Simulation summary

Formula & Functional & Specific interfacial energy [J m-2] \\
\hline
ErPt$_2$ deposited on 4H-SiC(000$\bar{1}$) & r²SCAN & 0.94 \\
AuCu deposited on InAs(001) & r²SCAN & 0.53 \\
Ti$_3$Rh$_5$ deposited on AlGaN$_2$(10$\bar{1}$0) & r²SCAN & 0.78 \\
Nb$_3$Ge deposited on 6H-SiC(000$\bar{1}$) & r²SCAN & 1.60 \\
Er$_5$Si$_3$ deposited on H-terminated diamond(110) & r²SCAN & 0.53 \\
AuZn deposited on diamond(001) & r²SCAN & 4.26 \\
ZrOs$_2$ deposited on diamond(001) & r²SCAN & 3.29 \\
Pd$_3$P deposited on GaN(10$\bar{1}$0) & r²SCAN & 1.64 \\
CaAu5 on c-BN(001) & r²SCAN & 3.81 \\
MgY deposited on CdSe(0001) & r²SCAN & -2.24 \\
TaRu on GaN(000-1) & r²SCAN & 0.98 \\
Nb3Sn on c-BN(110) & r²SCAN & 3.44 \\
Ta$_2$Si deposited on AlN(000$\bar{1}$) & r²SCAN & 2.42 \\
Li on Si(111) & r²SCAN & -0.52 \\
MgEr deposited on H-terminated diamond(001) & r²SCAN & 1.03 \\
Au2Ga on AlGaSb2(001) & r²SCAN & 0.31 \\
Cd on Ge(001) & r²SCAN & 0.64 \\
MoNi$_3$ deposited on In$_2$AsP(110) & r²SCAN & 0.49 \\
Sm deposited on ZnSe(110) & r²SCAN & -3.39 \\
Ti$_5$Si$_3$ deposited on Ga$_2$AsP(001) & r²SCAN & 0.37 \\
V2Ga5 on Ge(111) & r²SCAN & 1.05 \\
SrVO$_3$ deposited on CdSe(0001) & r²SCAN & 0.55 \\
ScIn$_3$ deposited on CdZnTe$_2$(110) & r²SCAN & -0.03 \\
Y$_5$Si$_3$ deposited on Si(001), with La segregation & r²SCAN & 0.05 \\
Er$_3$Si$_5$ deposited on H-terminated diamond(111) & r²SCAN & 0.61 \\
HfGa$_2$ deposited on GaP(001) & r²SCAN & 0.92 \\
NbZn3 on Si(111) & r²SCAN & 0.92 \\
VSi$_2$ deposited on Si(110), with Se segregation & r²SCAN & 1.44 \\
HfB2 on ZnTe(110) & r²SCAN & 1.97 \\
YGa deposited on ZnO(0001) & r²SCAN & -4.06 \\
Ir on ZnO(10-10) & r²SCAN & 2.54 \\
NbZn$_3$ deposited on InGaP$_2$(001) & r²SCAN & 0.83 \\